Simulation summary

compound  symmetry  system  theory  remark  average lattice thermal conductivity at 600 K (BTE, r2SCAN+U) with the atomic mass of one element changed [W/mK]  κL along the highest-κL direction with one element's mass modified (BTE, r²SCAN+U, 600 K) [W/mK]  minimum over directions of the lattice thermal conductivity κl at 600 K from r2SCAN+U Boltzmann transport with mass substitution on one element [W/mK]  lattice thermal conductivity anisotropy ratio κ_max/κ_min at 600 K (BTE, r2SCAN+U, one element's mass changed)  average isotopically pure lattice thermal conductivity at 600 K (BTE, r2SCAN+U, atomic mass of one element modified) [W/mK]  lattice thermal conductivity along the a axis at 600 K from the Boltzmann transport equation using r²SCAN+U, with the mass of one element altered [W/mK]
SrV4O9  P4/n  temperature: 600, mass of: Sr, mass: 300.0  Boltzmann equation in r2SCAN+U, with Sr's mass set to 300  without scattering by spins  2.72  3.34  1.47  2.27  2.74  3.34